r²SCAN predicts that polar orthorhombic (Pca21) HfO2 with Be on 3.12% of the cation sites and compensating vacancies on 1.56% of the O sites (clamped to the polar phase's (001) plane at +2% biaxial strain, in its own lowest orientation, one quasi-random Hf31BeO63 cell) (remark: not checked against measurements) has a film energy relative to the polar orthorhombic phase (Pca2_1) film of -6.1 meV per formula unit.
LC-ωPBE-D3(BJ)/SMD//B3LYP-D4 predicts that the Si–N scission of a water-solvated silicon nitride cluster (Si(NH₂)₂(OH)-N(SiH₃)₂) by H₃PO₄ in combination with the H₃O⁺ cation (3 further explicit waters, etchant at 1 mol/L, its parts already together, associative path) (remark: this method missed its lab check; probably overstates the barrier, as another protonated group would leave first; ωB97M-V's Si-N barriers are far below those from measured etch rates) has a maximum Gibbs energy rise from the reactants or any minimum to a later transition state at 25 °C of 30.9 kJ/mol and a lg(k/s⁻¹) per bond from Eyring theory at 25 °C and c(preassociated etchant) = 1 mol/L of 7.4.
HSE gives the C_Si–Sc_Si complex in 4H-SiC (P6₃mc) (4H polytype, charge 0, spin 1/2, on the hexagonal site of Si and the quasi-cubic site of Si, about Cs symmetry, nucleus: Si with 4 C at 1.87 to 1.89 Å, 1.87 Å from the atom with the most spin) a spin-up minus spin-down electron count in the atom's Voronoi cell of 0.007 electrons, an atomic s spin population ρs (PAW sphere) of -0.003 electrons, a site-projected net spin of p character (PAW sphere) of -0.009 electrons and a Nd↑ − Nd↓ in the atom's PAW sphere of 0.010 electrons.
r²SCAN ΔSCF on HSE06 geometries predicts that an N atom (bonded to 3 Ga at 1.93 to 1.98 Å and 1 Ge at 1.99 Å; bonded to the added Ge; 1.4 Å into the GaN from the interface at the Ga face (0001) of GaN) at a Ga dangling bond (backed by three N) with Ge in place of the Ga (charge 0; 0.4 Å into the GaN from the interface at the Ga face (0001) of GaN) in a stack of SiO₂ on polar-face GaN (remark: atoms' shifts narrowly missed their lab check; one small model of the interface) has a N 1s CLS vs. the mean BE in the defect-free GaN interior of -0.43 eV.